First-principles data

amorphous InGaZnO4 of low density (5.24 g/cm³), Ga atom (bonded to 4 O at 1.82 to 1.90 Å), defect-free, quenched sample 4 / HSE06 on r2SCAN geometries (remark: such values missed their lab check; a learned potential made the glass; the sign means little, as η is near 1) / C_Q(⁷¹Ga) -9.6 MHz